Simulation summary

formula	functional	remark	result
rhombohedral RbTmO2 (0001) on top of cubic barium stannate (110)	r²SCAN+rVV10	-	ideal work of separation (W_sep) 0.541 J m⁻²; minimum atom–atom distance between film and substrate 2.81 Å; interface dipole -3.04 eV
tetragonal pentamolybdenum trisilicide (101) on top of rhombohedral germanium telluride (11-20)	r²SCAN+rVV10	this method failed a lab check: work of separation	ideal work of separation (W_sep) 2.19 J m⁻²
tetragonal silver indium sulfide (101) on a zircon-type hafnium silicate (100) substrate	r²SCAN+rVV10 with HSE06 band edges	-	valence band discontinuity ΔEv (positive if higher in AgInS2) 3.05 eV; conduction band discontinuity ΔEc (positive if higher in AgInS2) -2.79 eV
cubic LaCd (111) on top of hexagonal La10Si8O3 (10-10)	r²SCAN+rVV10	-	ideal work of separation (W_sep) 1.84 J m⁻²; minimum atom–atom distance between film and substrate 2.70 Å; contact potential difference Φ(LaCd) − Φ(La10Si8O3) 0.589 eV